DFT results

Q: What does PBEsol on rescaled r2SCAN geometries give for an additional S atom in a-TaN (in one cell, at the most stable site, with nearby atoms Ta 2.45, Ta 2.50, Ta 2.55, Ta 2.61, N 2.67, Ta 2.69, N 2.73, Ta 3.06 Å away, without zero-point energy) (remark: not checked against measurements; a most stable site has a host atom moved to another place, and a lower one may have been missed; a learned potential made the glass)?
A: The dissolution energy per atom from gaseous triplet S2 at the most stable site is -2.15 eV.

Q: What does RPBE on rescaled r2SCAN geometries give for an additional H atom in a-W36Si14N50 (in one cell, at the most stable site, with nearby atoms N 1.03, Si 2.23, W 2.63 Å away, without zero-point energy) (remark: not checked against measurements; a learned potential made the glass)?
A: The incorporation energy per atom at the most stable site (H2 gas reference) is -0.23 eV.

Q: What does r2SCAN give for an additional Ar atom in a-WN (in one cell, at the most stable site, with nearby atoms W 2.54, N 2.64, N 2.68, N 2.69, W 3.02, W 3.19 Å away, without zero-point energy) (remark: not checked against measurements; a most stable site has a host atom moved to another place, and a lower one may have been missed; a learned potential made the glass)?
A: The lowest solution energy per atom vs. Ar gas is 2.89 eV.

Task: estimate the RPBE on rescaled r2SCAN geometries result for an additional O atom in a-Ni50Zr50 (one periodic cell, energetically preferred site, d(Zr) = 2.25, 2.26, 2.27, 2.34, 2.34, 2.39 Å, ZPE-uncorrected) (remark: not checked against measurements; a site's energy may be too low, if the glass itself settled; a most stable site has a host atom moved to another place, and a lower one may have been missed; a learned potential made the glass).
Answer: dissolution energy per atom from gaseous triplet O2 at the most stable site -4.39 eV

Task: estimate the RPBE on rescaled r2SCAN geometries result for an extra He atom in amorphous WSi2 (in one cell, at the most stable site, with nearby atoms Si 2.41, Si 2.53, Si 2.55, Si 2.69, Si 2.70, Si 2.71, W 2.95, W 3.05, W 3.32, W 3.44, W 3.50 Å away, without zero-point energy) (remark: not checked against measurements; a most stable site has a host atom moved to another place, and a lower one may have been missed; a learned potential made the glass).
Answer: lowest solution energy per atom vs. He gas 1.38 eV

Q: What does PBEsol on rescaled r2SCAN geometries give for an additional Cl atom in a-W2N (most favorable site in a single supercell, 2.37, 2.46, 2.60 and 2.69 Å from nearby W atoms, zero-point energy not included) (remark: not checked against measurements; a most stable site has a host atom moved to another place, and a lower one may have been missed; a learned potential made the glass)?
A: The incorporation energy per atom at the most stable site (Cl2 gas reference) is 0.31 eV.

Task: estimate the RPBE on rescaled r2SCAN geometries result for an extra Cl atom in amorphous Ru80P20 (mean over cells, without zero-point energy) (remark: not checked against measurements; a most stable site has a host atom moved to another place, and a lower one may have been missed; a site's energy may be too low, if the glass itself settled; a learned potential made the glass).
Answer: incorporation energy per atom at the most stable site (Cl2 gas reference) 2.02 eV

Q: What does PBEsol on rescaled r2SCAN geometries give for an extra Br atom in amorphous Ta2N (mean over cells, without zero-point energy) (remark: not checked against measurements; a cell of the glass isn't fully settled; a most stable site has a host atom moved to another place, and a lower one may have been missed; a site's energy may be too low, if the glass itself settled; a learned potential made the glass)?
A: The incorporation energy per atom at the most stable site (Br2 gas reference) is 0.00 eV.

Task: estimate the r2SCAN result for an additional F atom in a-TaC (1 cell, minimum-energy site, neighbor distances d(Ta) = 2.20, 2.20, 2.21 Å, excl. ZPE) (remark: not checked against measurements; a site's energy may be too low, if the glass itself settled; a most stable site has a host atom moved to another place, and a lower one may have been missed; a learned potential made the glass).
Answer: incorporation energy per atom at the most stable site (F2 gas reference) -3.91 eV

Task: estimate the RPBE on rescaled r2SCAN geometries result for an extra O atom in amorphous Ru80P20 (in one cell, at the most stable site, with nearby atoms Ru 1.92, Ru 2.04, Ru 2.05, Ru 2.10 Å away, without zero-point energy) (remark: not checked against measurements; a most stable site has a host atom moved to another place, and a lower one may have been missed; a learned potential made the glass).
Answer: dissolution energy per atom from gaseous triplet O2 at the most stable site -0.19 eV

Q: What does r2SCAN give for an additional O atom in a-WSi2 (single periodic cell, energetically preferred site, surrounded by Si at 1.68 Å, Si at 1.71 Å, W at 2.29 Å, static energies without ZPE) (remark: not checked against measurements; the glass itself settled at a site, which makes this unsure; a learned potential made the glass)?
A: The dissolution energy per atom from gaseous triplet O2 at the most stable site is -2.78 eV.

Q: What does r2SCAN give for an additional C atom in a-W64B20N16 (one amorphous cell, energetically most favourable site, W 2.06 Å, W 2.08 Å, W 2.12 Å, W 2.25 Å, W 2.26 Å nearby, zero-point energy excluded) (remark: not checked against measurements; a site's energy may be too low, if the glass itself settled; a most stable site has a host atom moved to another place, and a lower one may have been missed; a learned potential made the glass)?
A: The heat of solution per atom at the most favorable site, relative to diamond is -0.45 eV.